Calculated properties

Heusler Co2ZrSn
functional: DFT-r2SCAN
calculated band gap: 0.00 eV

calcium monoaluminate [Fd-3m]
functional: DFT-HSE06
calculated band gap: 5.95 eV

Cd2SnSiAs4 [I-4]
functional: TASK
calculated band gap: 1.10 eV

B4O3N2 [Cm]
functional: DFT-HSE06
calculated band gap: 5.68 eV